Calculated properties

| formula | symmetry | system | functional | remark | result |
|---|---|---|---|---|---|
| one Ir adatom on the Au(111) surface biaxially compressed by 3% | - | - | transition-state theory on RPBE with r2SCAN+rVV10's prefactor | not checked against measurements; functionals disagree on its spin | hopping rate per path in the easiest direction at 25 °C 1.7e+09 s⁻¹; hopping rate per path in the easiest direction at 100 °C 7.5e+09 s⁻¹; hopping rate per path in the easiest direction at 250 °C 4.2e+10 s⁻¹; hopping rate per path in the easiest direction at 400 °C 1.1e+11 s⁻¹ |
| α-aluminum(III) oxide | - | Ag-on-Al substitution (Ag$_{\mathrm{Al}}$), charge +1, spin 1/2, about C1 symmetry, nucleus: O with 3 Al at 1.85 to 1.99 Å and 1 Ag at 2.12 Å, 2.12 Å from the atom with the most spin | DD-PBE0 on HSE06 geometries | - | Fermi contact hyperfine coupling a$_{iso}$ of ¹⁷O -60.0 MHz; ¹⁷O anisotropic hfi parameter (A∥ − a)/2 -42.4 MHz; N↑ − N↓ in the atom's Voronoi cell 0.241 electrons |
| β-ZrF4(100) with one added ZrF4 unit | - | reaction Zr(NMe2)3* + F* → ZrF(NMe2)3(g) at the added Zr atom (originally bonded to 6 F), 1.54 nm² cell | rev-vdW-DF2//r2SCAN+rVV10 | not checked against measurements | energy to desorb the etch product 2.58 eV |
| bare (110)-oriented tungsten surface | - | N atom (in C8H24N4Ta; bonded to 2 C and Ta) of the adsorbed product of the step Ta(NMe2)5 → Ta(NMe2)4* + NMe2*, coverage 0.88 per nm² | r2SCAN ΔSCF on r2SCAN+rVV10 geometries | its lab check passed, but had no case like this; the product may have lower forms; the hole is probably overscreened in this small cell; a charge-transfer final state, so the main line may lie higher | E$_{B}$(N 1s) (E$_{F}$ = 0, calibrated to one experimental line) 398.60 eV |
| amorphous In-Ga-O with In:Ga = 1:5 | - | O atom (bonded to 1 In and 2 Ga; 3.23 Å from the defect) at interstitial H (charge -1; as a hydroxyl; nearest metals Ga at 2.6 Å, Ga at 2.6 Å, Ga at 2.8 Å, Ga at 2.8 Å and In at 3.0 Å) | LAK on r2SCAN geometries | such values missed their lab check; a learned potential made the glass; the structure isn't a minimum in HSE06; metals trap two of the electrons, and in HSE06 such forms are almost never as stable as charge +1; includes a lasting rearrangement of the glass | ¹⁷O NMR quadrupolar coupling parameter C_Q 1.85 MHz |
| α-cristobalite SiO2(101) with 4.9 OCH3 per nm² | - | band of the Si-O stretch of O bonded to C and Si (mixed with the O-C stretch of CH3 bonded to O; motion of the slab's own bonds; 8 modes per cell), 1.6 nm² cell | r2SCAN+rVV10 | - | mean bond distance of the stretching bonds 1.619 Å; interatomic force constant along the bond axis, from the Cartesian Hessian 26.8 eV/Å² |
| zinc-blende ZnS | F$\bar{4}$3m | Ag-on-Zn substitution (Ag$_{\mathrm{Zn}}$), net spin 2 μB at charge +1 and 1 μB at charge 0 | r2SCAN + one-dimensional multiphonon theory with HSE06 coupling | one charge would lose its carrier to a band; the carrier changes its orbital on the way; depends on the cell's size; such values missed their lab check badly, and real capture can be far faster | direct non-radiative multiphonon capture cross-section for holes at 300 K, defect initially in charge state 0 3e-15 cm² |
| moly disilicide | I4/mmm | (001) cleavage with Al replacing Mo atoms at the fracture plane, C11b structure, 2.44 Al per nm² or 1 per 4 primitive cells of the plane, neutral cell, cut between atomic planes 1.33 Å apart, with Si outermost on both sides | RPBE on rescaled r2SCAN geometries | not checked against measurements | change in relaxed work of separation per Al atom (bulk-to-surface segregation energy, negative if embrittling) -1.74 eV; relative change in relaxed work of separation with respect to the pure crystal -15.4 %; relaxed W$_{sep}$ (total for the two surfaces) 3.68 J/m2 |
| amorphous Ga-Zn-O with Ga:Zn = 5:1 | - | O atom (bonded to 3 Ga and 1 Zn at 1.81 to 2.31 Å), defect-free, quenched sample 4 | LAK on r2SCAN geometries | such values missed their lab check; a learned potential made the glass | ¹⁷O NMR quadrupolar coupling parameter C_Q -3.36 MHz |
| the aqueous cleavage of the Si-O bond of Si(OH)2-O in the ring Si(OH)2O(SiH2O)3 (a cluster model of SiO2) by H3PO4 with H3O⁺ | - | 3 further explicit waters, etchant at 1 mol/L, its parts already together, associative path | ωB97M-V/SMD//B3LYP-D4 | this method missed its lab check | Gibbs energy of activation at 25 °C taken as the largest increase from the reactants or any preceding minimum 70.0 kJ mol⁻¹; log₁₀(k$_{TST}$/s⁻¹) per bond (25 °C, [preassociated etchant] = 1 M) 0.5 |
| low-density non-crystalline InGaZnO$_{4}$ (mass density 4.75 g/cm³) | - | metal with a share of the trapped electrons at an O vacancy holding one H (charge -1; with two electrons trapped on metals) | LAK ΔSCF on r2SCAN geometries | not checked against measurements; a learned potential made the glass; without the cell's charged background, about 0.2 eV higher per unit of positive charge; most sites may ionize in a larger cell; some sites aren't minima in HSE06; some sites include a lasting rearrangement of the glass; most sites are probably less stable than at charge +1 | mean shift in In 3d core-electron binding energy (ΔCEBE) across 30 sites where the atom is indium, measured from that element's average in the defect-free film -0.56 eV; lowest shift in In 3d core-electron binding energy (ΔCEBE) among 30 indium sites, measured from the indium mean in the defect-free film -1.24 eV; In 3d chemical shift with respect to the average In 3d binding energy in the defect-free film, highest of 30 sites where that atom is indium 0.21 eV; mean shift in In 3d core-electron binding energy (ΔCEBE) across the 10 sites whose first coordination shell is 3 O, measured from the In average in the defect-free film -0.58 eV |
| amorphous Ga-Zn oxide (Ga:Zn = 1:5) | - | O atom (bonded to 4 Zn; 3.19 Å from the defect) at interstitial H (charge +1; as a hydroxyl; nearest metals Zn at 2.3 Å, Zn at 2.3 Å, Zn at 2.5 Å, Zn at 2.6 Å and Zn at 2.6 Å) | r2SCAN | such values missed their lab check; a learned potential made the glass | ¹⁷O NMR quadrupolar coupling parameter C_Q 2.85 MHz; electric-field-gradient (EFG) asymmetry η 0.71 |
| H_i near a-Al$_{2}$O$_{3}$ on β-Ga$_{2}$O$_{3}$($\bar{2}$01) | - | 4.7 Å into the amorphous Al2O3 from interface 1, bonded to 1 O at charge +1, bonded to 2 Al at charge -1 | TASK | one site in one model; a metastable level in HSE06; the same calculation in HSE06 missed its lab check | (0/-1) charge transition level above the VBM of β-Ga$_{2}$O$_{3}$ 2.96 eV |
| polar orthorhombic zirconium(IV) oxide | - | Na-on-Zr substitution (Na$_{\mathrm{Zr}}$) | r2SCAN with HSE06 band edges | the host's gap may be too narrow; the carriers probably lie mostly on the host's atoms | transition level (+1/-1) above E$_{v}$ 1.09 eV; transition level (+1/-1) below E$_{c}$ 4.41 eV |
| V_Ga near the interface of Al$_{2}$O$_{3}$ with the As-terminated (001) face of In$_{0.5}$Ga$_{0.5}$As | - | 5.4 Å into the In0.5Ga0.5As from interface 1, the upper As-terminated (001) face of In0.5Ga0.5As against Al2O3, at a site bonded to 4 As | HISS | one site in one model; one charge is only metastable; the defect moves or rebonds away from this site; not converged with the cell's size; the same calculation in HSE06 missed its lab check | energy of the +1/0 transition level relative to the valence-band edge of In$_{0.5}$Ga$_{0.5}$As 1.05 eV |
| hafnium(III) nitride | Fm$\bar{3}$m | in tension along [110], other stresses relaxed | PBEsol | not checked against measurements; in r2SCAN an instability sets in before the peak | engineering strain corresponding to the ideal tensile strength 35 % |
| a-InGaZnO (In:Ga:Zn = 1:1:4) | - | O atom (bonded to 1 In, 1 Ga and 1 Zn; to 1 In, 2 Ga and 1 Zn without the defect; 2.70 Å from the defect) at an O vacancy (charge 0; the missing O was bonded to 1 In and 2 Zn; nearest metals Zn at 1.6 Å, Zn at 1.7 Å, In at 1.8 Å, Zn at 2.8 Å and In at 3.0 Å) | HSE06 on r2SCAN geometries | such values missed their lab check; a learned potential made the glass | ¹⁷O NMR quadrupolar coupling parameter C_Q 4.36 MHz |
| [Hf(H$_{3}$SiO$_{4}$)$_{2}$(H$_{2}$O)$_{6}$]2+ cation in aqueous media | - | dodecahedral, singlet, ligand bound by 2 O, protonated at O ×6; ligand, in any protonation state: silicate | ωB97M-V/SMD//B3LYP-D4 with no outer waters | - | E(HOMO) -11.109 eV; E(LUMO) (may correspond to a diffuse state) 0.251 eV; solvation free energy (continuum model) -1028.0 kJ mol⁻¹; μ about the COM 29.25 D |
| reaction Co(iPr-amd)2(g) + 2 SiH2Cl2(g) → CoSi2(s) + 2 CH3CH(CH3)NCCH2(g) + 2 CH3CN(g) + C2H4(g) + 3 H2(g) + 4 HCl(g) | - | iPr-amd: N,N'-diisopropylacetamidinate | RPBE//rev-vdW-DF2 | this method missed its lab check, putting depositions too far uphill | electronic energy change of the reaction, ΔE 6.11 eV; reaction Gibbs energy at 200 °C with all gaseous species at partial pressures of 1 bar -1.40 eV; reaction Gibbs energy at 300 °C with all gaseous species at partial pressures of 1 bar -2.73 eV; reaction Gibbs energy at 400 °C with all gaseous species at partial pressures of 1 bar -4.07 eV |
| an antiparallel bilayer of CdBr2 midway between AbC AcB and AbC BaC stacking | - | sites lettered from the bottom, anions in capitals | optB86b-vdW | not checked against measurements; sensitive to the choice of valence shells | energy measured from that of the AbC AcB stacking sequence 14.13 meV per unit cell; vertical separation between the closest atomic planes of neighboring layers 3.258 Å |
| Zn$_{4}$SeS$_{3}$ | P$\bar{4}$3m | Ba-on-Zn substitution (Ba$_{\mathrm{Zn}}$), an ordered alloy | DD-RSH-CAM | a further charge may be stable | highest stable charge state 1 e; lowest stable charge state 0.00 e |
| a-InGaZnO (In:Ga:Zn = 3:1:1) | - | O atom (bonded to 2 In and 1 Ga; 3.43 Å from the defect) at interstitial H (charge -1; as H on metal; nearest metals In at 1.8 Å, In at 2.0 Å, Ga at 3.2 Å, Zn at 3.3 Å and Ga at 3.5 Å) | LAK on r2SCAN geometries | such values missed their lab check; a learned potential made the glass; usually not the lowest form at this charge | ¹⁷O NMR quadrupolar coupling parameter C_Q 3.36 MHz |
| Cu in place of one Si atom 5.1 Å below the Si/Ti-terminated Ti5Si3(0001) surface | - | - | RPBE on rescaled rev-vdW-DF2 geometries | the same calculation in rev-vdW-DF2 missed its lab check on pure metals | reaction energy ΔE for host + Cu(s) → Cu-substituted host + Si(s) 2.06 eV |
| a-InGaZnO (In:Ga:Zn = 1:3:2) | - | O atom (bonded to 2 Ga and 1 Zn; 3.62 Å from the defect) at an O vacancy holding one H (charge -1; as H on metal; the missing O was bonded to 2 Ga and 2 Zn; nearest metals Ga at 1.8 Å, Zn at 2.2 Å, Ga at 2.4 Å, Zn at 3.3 Å and Ga at 3.6 Å) | r2SCAN | such values missed their lab check; a learned potential made the glass; metals trap two of the electrons, and in HSE06 such forms are almost never as stable as charge +1 | ¹⁷O NMR quadrupolar coupling parameter C_Q 4.41 MHz; electric-field-gradient (EFG) asymmetry η 0.15 |
| Ta2N | P-3m1 | free-standing 0.44 nm diameter [10-10] nanowire, 6 atoms per repeat, as Ta4N2, 300 K, current along the wire | r2SCAN | not checked against measurements; magnetic here, unlike the bulk, perhaps spuriously; functionals differ widely on its moments | ballistic conductance at -0.2 eV relative to the Fermi level 1.52 G₀; ballistic conductance at -0.1 eV relative to the Fermi level 0.853 G₀; ballistic conductance at +0.1 eV relative to the Fermi level 0.481 G₀; ballistic conductance at +0.2 eV relative to the Fermi level 1.89 G₀ |
| pristine wurtzite ZnO(10$\bar{1}$0) | - | etch step Cl2(g) → Cl (on 1 O and 1 Zn) + Cl (on 2 Zn), with the surface's Zn-O formed, and Zn-O parted (Cl2 breaking its Cl-Cl bond), 1.34 nm² cell | HSE06-D3(BJ)//r2SCAN+rVV10 | not checked against measurements; a lower path may exist | activation energy E$_{a}$ with respect to the adsorbed reactant state 0.09 eV; ΔE$_{TS}$ vs. isolated reactants -0.61 eV; reverse activation barrier 0.73 eV |
| hydroxylated anatase TiO$_{2}$(001) slab with 4.7 terminally bound OH per nm² of surface | - | C atom (in C4H13N2Si; bonded to 3 H and N; 2.2 Å above the adsorbate-free surface's top heavy atom) of the adsorbed product of the step O-H* + SiH(NMe2)3 → O-SiH(NMe2)2* + HNMe2, coverage 0.78 per nm² | HSE06 ΔSCF on r2SCAN+rVV10 geometries | not checked against measurements; the real surface's full reconstruction is left out; the product may have lower forms | C 1s core-level shift relative to C bonded to 3 H and N in gas-phase SiH(NMe2)3 -0.36 eV |
| a free-standing (0001) film of 7 cation layers cut from wurtzite (P63mc) GaN | - | 2×2 cell, with 3 × (OH⁻ added on the positive face and H⁺ added on the negative face), doped with 1 Sc for Ga per 35 Å² cell, dopants in the outermost cation layer at the polarization's positive face | r2SCAN+rVV10 | not checked against measurements | average effective coordination number (ECN) of scandium atoms 5.4; average bond length around scandium 2.173 Å; average Bader charge on the scandium atoms 2.07 e; mean change in the vectors of bonds distant from the dopant sites 0.00 Å |
| rhombohedral perovskite lanthanum aluminium oxide | - | Au-on-La substitution (Au$_{\mathrm{La}}$) | r2SCAN with HSE06 band edges | spin-orbit coupling matters here, and is left out; less sure for a partly filled d or f shell; r2SCAN misplaces the host's 4f levels; a charge may not be stable; an unsure finite-size correction; the host's gap may be too narrow | transition level (-3/-4) above E$_{v}$ 5.21 eV; transition level (-3/-4) below E$_{c}$ 0.11 eV |
| bare GaN(10-10) | - | Cl atom (bonded to Cl, and to Ga of the surface) of intact adsorbed Cl2, coverage 1.01 per nm² | HSE06 ΔSCF on r2SCAN+rVV10 geometries | its lab check passed, but had no case like this; at best metastable, as a reacted form is lower; less sure, as electrons probably drifted into a level that the hole pulls down | BE(Cl 2p3/2) relative to E$_{vac}$ of the surface prior to adsorption (single-line experimental calibration) 204.92 eV |
| 5-atom Re cluster on the β-Si$_{3}$N$_{4}$(10$\bar{1}$0) surface terminated by 4.5 NH$_{2}$ and 4.5 NH per nm² | - | - | r2SCAN+rVV10 | this method missed its lab check; reactions weren't searched for, so a lower one may exist | energy of a surface-bond-breaking form relative to the ground-state intact form -3.64 eV |
| BiSbTe3 | P2/m | Ta on Sb's site, an ordered alloy | G0W0@r2SCAN + r2SCAN+rVV10 relaxation energies | an unsure finite-size correction; spin-orbit coupling matters here, and is left out; less sure for a partly filled d or f shell; a charge may not be stable; not converged with the cell's size; not checked against measurements | double donor level (+2/+1) above E$_{v}$ 0.50 eV |